compound & system & functional & remark & ¹⁷O quadrupole coupling C_Q (eQV_zz/h) [MHz] & η (EFG) \\
\hline
low-density non-crystalline InGaZnO4 (mass density 5.24 g/cm³) & O atom (bonded to 1 In and 3 Zn; 3.96 Å from the defect) at interstitial H (charge -1; as H on metal; nearest metals In at 1.8 Å, In at 1.9 Å, Zn at 2.6 Å, Ga at 2.8 Å and In at 3.4 Å) & r2SCAN & such values missed their lab check; a learned potential made the glass; usually not the lowest form at this charge; includes a lasting rearrangement of the glass & 1.95 & 0.59 \\